{"formula": "Mo", "sg": "Im-3m", "case": "Ti impurity", "xc": "optB86b-vdW on r2SCAN geometries", "remark": "the same calculation in r2SCAN missed its lab check on differences between solutes", "equilibrium vacancy-mechanism diffusion activation energy Q, measured from its lowest-energy site [eV]": 4.23}
{"formula": "Zr", "sg": "P6₃/mmc", "case": "Ni impurity", "xc": "optB86b-vdW on r2SCAN geometries", "remark": "the same calculation in r2SCAN missed its lab check on differences between solutes", "equilibrium vacancy-mechanism diffusion activation energy Q, measured from its lowest-energy site [eV]": 2.75}
{"formula": "Ru", "sg": "P6₃/mmc", "case": "Ni impurity", "xc": "PBEsol on r2SCAN geometries", "remark": "the same calculation in r2SCAN missed its lab check on differences between solutes", "equilibrium vacancy-mechanism diffusion activation energy Q, measured from its lowest-energy site [eV]": 5.00}
{"formula": "Ta", "sg": "Im-3m", "case": "Mo impurity", "xc": "PBEsol on r2SCAN geometries", "remark": "the same calculation in r2SCAN missed its lab check on differences between solutes", "equilibrium vacancy-mechanism diffusion activation energy Q, measured from its lowest-energy site [eV]": 4.50}
{"formula": "Ir", "sg": "Fm-3m", "case": "Hf impurity", "xc": "PBEsol on r2SCAN geometries", "remark": "the same calculation in r2SCAN missed its lab check on differences between solutes", "equilibrium vacancy-mechanism diffusion activation energy Q, measured from its lowest-energy site [eV]": 4.53}
{"formula": "Cu", "sg": "Fm-3m", "case": "Ni impurity", "xc": "RPBE on r2SCAN geometries", "remark": "the same calculation in r2SCAN missed its lab check on differences between solutes", "equilibrium vacancy-mechanism diffusion activation energy Q, measured from its lowest-energy site [eV]": 1.95}